First-principles data

r²SCAN gives a (1 1 1)-oriented MnFeB$_3$ surface (Cmcm) a surface formation energy of 1.99 J/m2.
r²SCAN gives a (0 2 1)-oriented ScGe$_2$ surface (Cmcm) a work function of 4.70 eV.
r²SCAN predicts that CdGaSbS (R3m) has an ε$_∞$ (r2SCAN) of 9.21.
Boltzmann equation in PET-MAD, on a structure that the potential relaxed and DFT didn't predicts that BeAl$_2$SiN$_4$ (Pc) (temperature: 300) has an average phonon thermal conductivity at room temperature from Boltzmann transport with an ML potential of 107.05 W/(m·K), a lattice thermal conductivity along the most conductive direction at room temperature from the Boltzmann transport equation with a machine-learned potential of 115.49 W/(m·K), a lowest principal lattice thermal conductivity (LTC) at room temperature from a phonon BTE calculation with a machine learning potential (MLP) of 99.67 W/(m·K), a max-to-min anisotropy ratio of the phonon thermal conductivity at room temperature from BTE calculations with a machine-learned force field of 1.16, a κ$_L$,avg (300 K, isotopically pure, BTE, MLIP) of 107.85 W/(m·K) and a mean ratio of phonon linewidth to phonon frequency at room temperature from the Boltzmann equation with MLIP force constants of 0.24 %.
r²SCAN gives Sc$_2$MgN (Cmcm) a cell volume per atom of 17.3 Å³ per atom.
HSE gives CdInSbTe (Pmn2$_1$) (temperature: 300) a maximum directional lattice thermal conductivity κ$_{lat}$ at room temperature (BTE with HSE06 force constants) of 6.06 W/(m·K), an average lattice thermal conductivity without isotope scattering at room temperature from the Boltzmann transport equation using HSE06 of 5.68 W/(m·K), a 4ph share of the total scattering rate of heat-carrying phonons at room temperature (HSE06 phonon BTE) of 16.8 %, a mean free path above which phonons carry half of the heat at room temperature (Boltzmann transport, HSE06) of 185.6 nm, a lattice thermal conductivity along the a axis at room temperature from the Boltzmann transport equation with HSE06 of 6.06 W/(m·K) and a lattice thermal conductivity along the b axis at room temperature from the Boltzmann transport equation with HSE06 of 5.09 W/(m·K).
HSEsol gives MgCoF$_6$ (R-3) a net magnetization of 0.00 μB/atom.
r²SCAN predicts that Ca3Pt4Al7 (C2/m) has an E$_{form}$ of -0.93 eV per atom.
r2SCAN+rVV10 predicts that Ca$_4$GaSn$_3$ (Pmm2) has an E$_{form}$ of -0.73 eV per atom.
r2SCANh predicts that SrZnB$_2$O$_5$ (C2/c) has an optical permittivity ε$_{opt}$ of 3.02, a frequency of the softest optical mode at the Brillouin-zone center of 68 cm^-1 and a highest zone-centre vibrational frequency including the LO shift of 1487 cm^-1.
r²SCAN gives a (1 0 3)-oriented CdZnGe$_2$P$_4$ surface (I-4) (remark: may be polar) a surface formation energy of 0.85 J/m2.
r2SCAN+rVV10 gives Sn$_3$Se$_4$ (Pbam) (temperature: 300) (remark: without scattering by electrons) a directionally averaged lattice thermal conductivity κ$_l$ at room temperature for a monoisotopic composition (Peierls–Boltzmann equation, r2SCAN) of 1.11 W/(m·K), a κ$_L$ along a at room temperature (BTE, r2SCAN) of 0.78 W/(m·K) and a κ$_{ph}$(300 K) parallel to b from the Peierls–Boltzmann equation at the r²SCAN level of 0.72 W/(m·K).
r²SCAN predicts that Ca$_6$Al$_7$O$_{16}$F (I-42d) has a crystallographic density D$_x$ of 2.74 g/cm³, a formation energy with respect to competing phases of -5 meV/atom and an atomization energy per atom of 6.17 eV per atom. Experiment gives Ca6Al7O16F (I-43d) a density of 2732 kg/m³ (X-ray density).
r2SCAN, with independent particles predicts that Zr$_2$ZnN (P6$_3$/mmc) has an extinction coefficient κ of the film at a wavelength of 248 nm of 1.44 and a refractive index n of the film at 248 nm of 2.14.
Boltzmann equation in PET-MAD, on a structure that the potential relaxed and DFT didn't predicts that CdGeAsP (I2$_1$2$_1$2$_1$) (temperature: 300) has a proportion of lattice thermal conductivity due to interband phonon tunnelling at room temperature (Boltzmann transport, machine-learned interatomic potential) of 1.00 %, a four-phonon scattering fraction for heat-carrying phonons at room temperature (BTE, MLIP) of 10.0 %, a phonon mean free path at 50% cumulative lattice thermal conductivity at room temperature (BTE, machine-learning potential) of 216.4 nm, a lattice thermal conductivity κ$_a$ at room temperature (Boltzmann transport, ML potential) of 8.50 W/(m·K), a lattice thermal conductivity κ$_b$ at room temperature from BTE calculations with an ML potential of 8.92 W/(m·K) and a c-axis lattice thermal conductivity at room temperature from the Boltzmann transport equation with a machine-learned potential of 8.33 W/(m·K).
r2SCAN+rVV10 gives Mo$_2$O$_3$ (R-3c) a crystallographic density D$_x$ of 7.67 g/cm³, a formation energy with respect to competing phases of 13 meV/atom, an atomization energy per atom of 6.04 eV per atom and a density of states at the Fermi energy of 0.12 per eV per atom.